Computed values

HSE06+D3(BJ) run on Zr3S2Te2Se2 (space group P1), ordered P1 structure with 53% unlike-atom pairs (remark: doubtful: it includes the strain energy of another functional's geometry) finished: formation energy = -1.44 eV per atom